Computed values

Task: estimate the RPA+ on r2SCAN's orbitals result for In migration by the vacancy mechanism in Si (diamond-cubic, on Si's site, paired with a vacancy of Si, charge 0, unpaired electrons: 1) (remark: r2SCAN's gap at that k-point is only 0.32 eV in one structure, and the RPA is unsure at small gaps; r2SCAN's own value at that k-point differs by 0.41 eV from that with the cell's usual sampling, so the defect's levels disperse or its state differs; The program warned of lost_moment; this method missed its lab check).
Answer: migration barrier (in all three dimensions) 2.51 eV

Q: What does CCSD(T) embedded in RPA+ give for diffusion of interstitial H in fluorite-type calcium fluoride (q=+1) (remark: this method missed its lab check)?
A: The migration barrier (in all three dimensions) is 0.46 eV.

Q: What does r²SCAN give for vacancy-assisted diffusion of substitutional Ge on Si sites in 3C-silicon carbide in F-43m (q=0, unpaired electrons: 2)?
A: The migration barrier (in all three dimensions) is 4.72 eV and the top of the highest hop in which the guest moves is 4.38 eV.

Task: estimate the r2SCAN on a learned potential's paths result for Ca migration by the vacancy mechanism in CaV2O6 in C2/m (charge: 2, path: the easiest).
Answer: migration barrier 1.13 eV

Q: What does r²SCAN give for diffusion of interstitial W in zincblende gallium(III) arsenide in F-43m (q=0) (remark: At the highest saddle the closed shell isn't the lowest electronic state; If the spin changes on the way, to 2 unpaired electrons, the barrier in r2SCAN in the smaller cell could be as low as 1.54 eV)?
A: The migration barrier (in all three dimensions) is 1.86 eV.

Q: What does r²SCAN give for diffusion of interstitial Ar in bixbyite indium(III) oxide in Ia-3 (q=0)?
A: The migration barrier (in all three dimensions) is 2.41 eV.

Q: What does r²SCAN give for diffusion of interstitial Au in rutile titania (q=+3) (remark: The test that the top is a first-order saddle didn't settle; this method missed its lab check)?
A: The migration barrier (along [0 0 1]) is 0.87 eV.

Task: estimate the r²SCAN result for B migration by the interstitial mechanism in Mo in Im-3m (bcc).
Answer: migration barrier (in all three dimensions) 1.29 eV

Q: What does r²SCAN give for diffusion of interstitial He in zincblende boron nitride in F-43m (q=0)?
A: The migration barrier (in all three dimensions) is 2.39 eV.

Task: estimate the RPA+ on HSE06's orbitals result for diffusion of interstitial La in monoclinic zirconium dioxide (q=+3) (remark: this method missed its lab check).
Answer: migration barrier (along [1 -1 0]) 2.16 eV

Q: What does HSE06 give for diffusion of interstitial Pt in zircon-type hafnium orthosilicate in I41/amd (q=+2)?
A: The migration barrier (along [0 0 1]) is 1.15 eV.

Q: What does r2SCAN+rVV10 on a learned potential's paths give for Zn migration by the vacancy mechanism in Zn4Te3Se in P-43m (charge: 2, path: the easiest)?
A: The migration barrier is 1.15 eV.

Task: estimate the HSE06 result for H migration by the interstitial mechanism in Si2N2O (orthorhombic, charge -1) (remark: this method missed its lab check).
Answer: migration barrier (along [0 1 0]) 0.92 eV

Q: What does r2SCAN on a learned potential's paths give for Cu vacancy (V_Cu) diffusion in Cu2HgSiS4 in Pmn21 (ion charge: 1, path: the easiest)?
A: The migration barrier is 0.76 eV.

Task: estimate the HSE06 on a learned potential's paths result for Se migration by the vacancy mechanism in rhombohedral Sb2Se3 in R-3m (charge: -2, path: the easiest).
Answer: migration barrier 0.26 eV

Task: estimate the RPA+ on r2SCAN's orbitals result for diffusion of interstitial He in ordered zincblende InGaAs2 (q=0).
Answer: migration barrier (within the (0 0 1) plane) 0.49 eV

Task: estimate the HSE06 result for diffusion of interstitial P in zincblende cadmium telluride in F-43m (q=-1) (remark: In r2SCAN, at the highest saddle, a mostly filled level lies 0.28 eV above the host's conduction edge, so with that method's gap the defect may not hold this charge there).
Answer: migration barrier (in all three dimensions) 0.59 eV

Task: estimate the HSE06 result for diffusion of interstitial Zr in zincblende gallium(III) phosphide (q=0, unpaired electrons: 2).
Answer: migration barrier (in all three dimensions) 1.53 eV

Task: estimate the CCSD(T) embedded in RPA+ result for diffusion of interstitial O in wurtzite aluminum nitride (q=-2) (remark: this method missed its lab check).
Answer: migration barrier (within the (0 0 1) plane) 1.26 eV

Task: estimate the RPA+ on r2SCAN's orbitals result for O vacancy (V_O) diffusion in wurtzite zinc(II) oxide (q=+2) (remark: not checked against measurements).
Answer: migration barrier (one hop, over the shortest distance, 3.21 Å) 1.63 eV

Task: estimate the HSE06 result for diffusion of interstitial Pd in orthorhombic yttrium trifluoride in Pnma (q=0).
Answer: migration barrier (along [0 1 0]) 0.54 eV

Q: What does r²SCAN give for diffusion of interstitial N in fcc iridium in Fm-3m?
A: The migration barrier (in all three dimensions) is 2.29 eV.

Task: estimate the HSE06 on a learned potential's paths result for Bi vacancy (V_Bi) diffusion in tetragonal β-bismuth(III) oxide (ion charge: 3, path: the easiest).
Answer: migration barrier 0.91 eV

Task: estimate the RPA+ on HSE06's orbitals result for Mg migration by the vacancy mechanism in Al2O3 (corundum, on Al's site, paired with a vacancy of Al, charge -4) (remark: 1 of the search's elastic bands or relaxations gave no result, which could hide a lower path; The guest and the vacancy have formal charges of one sign, so they may repel, and be kept together only by the definition; this method missed its lab check).
Answer: migration barrier (within the (0 0 1) plane) 2.60 eV

Task: estimate the RPA+ on HSE06's orbitals result for Br vacancy (V_Br) diffusion in rocksalt sodium bromide (q=+1).
Answer: migration barrier (one hop, over the shortest distance, 4.21 Å) 0.79 eV

Q: What does r²SCAN give for diffusion of interstitial B in wurtzite beryllia (q=+3) (remark: r2SCAN's barrier changed by +0.32 eV from the smaller supercell to the larger, so it may not be converged in the cell's size; this method missed its lab check)?
A: The migration barrier (in all three dimensions) is 1.81 eV.

Task: estimate the r²SCAN result for diffusion of interstitial Cu in polar orthorhombic hafnia (q=+1) (remark: this method missed its lab check).
Answer: migration barrier (along [0 0 1]) 1.09 eV

Q: What does RPA+ on HSE06's orbitals give for vacancy-assisted diffusion of substitutional Sb on C sites in diamond-cubic carbon (q=-1) (remark: r2SCAN's barrier changed by -0.91 eV from the smaller supercell to the larger, so it may not be converged in the cell's size; r2SCAN's value in the smaller cell, where this and the later corrections are taken, differs from the larger cell's by 0.60 eV; HSE06's own value at that k-point differs by 0.70 eV from that with the cell's usual sampling, so the defect's levels disperse or its state differs; The program warned of gap_may_close; this method missed its lab check)?
A: The migration barrier (in all three dimensions) is 10.25 eV.

Task: estimate the HSE06 on a learned potential's paths result for Bi migration by the vacancy mechanism in Bi2SeS2 in Immm (charge: 3, path: the easiest).
Answer: migration barrier 0.77 eV

Q: What does HSE06 give for diffusion of interstitial vanadium in ordered zincblende SiGe (q=0, unpaired electrons: 1) (remark: If the spin changes on the way, to 5 unpaired electrons, the barrier in r2SCAN could be as low as 0.89 eV; If the spin changes on the way, to 5 unpaired electrons, the barrier in HSE06 could be as low as 0.68 eV; If the spin changes on the way, to 3 unpaired electrons, the barrier in r2SCAN could be as low as 1.07 eV; If the spin changes on the way, to 3 unpaired electrons, the barrier in HSE06 could be as low as 0.86 eV)?
A: The migration barrier (in all three dimensions) is 1.34 eV.

Q: What does r²SCAN give for diffusion of interstitial P in zincblende zinc(II) selenide (q=-1) (remark: this method missed its lab check)?
A: The migration barrier (in all three dimensions) is 0.78 eV.

Task: estimate the RPA+ on r2SCAN's orbitals result for diffusion of interstitial Ni in tetragonal STO (q=+2) (remark: At the highest saddle the closed shell isn't the lowest electronic state; If the spin changes on the way, to 2 unpaired electrons, the barrier in r2SCAN could be as low as 1.77 eV; If the spin changes on the way, to 2 unpaired electrons, the barrier in HSE06 could be as low as 1.78 eV; r2SCAN's gap at that k-point is only 0.37 eV in one structure, and the RPA is unsure at small gaps; this method missed its lab check).
Answer: migration barrier (in all three dimensions) 2.64 eV